Computed values

S on O's site next to Y on Hf's site in monoclinic HfO2 (space group P21/c) (charge +3, on the O site with 3 Hf at 2.04 to 2.14 Å, atom: S with 3 O at 1.64 to 2.02 Å, 3 Hf at 2.52 to 3.03 Å and 1 Y at 3.09 Å, part of the defect) was studied in PBEsol ΔSCF on r2SCAN geometries (remark: such values missed their lab check, which had only other elements), where its ΔEB(S 2p) relative to S_O (q = 0) equals 5.37 eV.
Within HSE06 ΔSCF on r2SCAN geometries, Ta on W's site next to interstitial H in 2H-WS2 (space group P63/mmc) (2H polytype, at the measured lattice, charge 0, atom: S with 2 W at 2.41 Å and 1 Ta at 2.42 Å, 2.4 Å from the defect) (remark: such values missed their lab check, which had only other elements) is found to have a S 2p BE shift vs. pristine crystal of -0.26 eV.
An S atom (bonded to 3 Mo at 2.35 to 2.36 Å; 1.0 Å from the defect's centre; 1.8 Å into the monolayer MoS2 from the interface) at an S vacancy (charge +1; spin moment 1 μB; 1.5 Å into the monolayer MoS2 from the interface) in a stack of amorphous SiO₂ film on a monolayer of MoS₂ was studied in PBEsol ΔSCF on HSE06+D3(BJ) geometries (remark: atoms' shifts narrowly missed their lab check; one small model of the interface; the mean of any spin-split line; includes a wider rearrangement of the stack; atoms move off their sites), where its S 2p core-level shift from the average line within undefected single-layer MoS₂ equals 0.13 eV.
Within PBEsol ΔSCF on r2SCAN geometries, the (Al_Zn–V_S) defect complex in zinc-blende ZnS (space group F-43m) (charge -1, atom: S with 1 Al at 2.32 Å and 3 Zn at 2.33 to 2.38 Å, 2.3 Å from the defect) (remark: such values missed their lab check, which had only other elements) is found to have a S 2p BE shift vs. pristine crystal of -0.24 eV.
An S atom (bonded to 3 Mo at 2.39 Å; 3.1 Å from the defect's centre; 1.5 Å into the monolayer MoS2 from the interface) at an O dangling bond (backed by two Al) (charge -1; 1.1 Å into the amorphous Al2O3 from the interface) in a stack of amorphous Al₂O₃ film on a monolayer of MoS₂ was studied in r2SCAN ΔSCF on HSE06+D3(BJ) geometries (remark: atoms' shifts narrowly missed their lab check; one small model of the interface; includes a wider rearrangement of the stack), where its ΔEB(S 2p) relative to the same atom in the defect-free system equals -0.30 eV.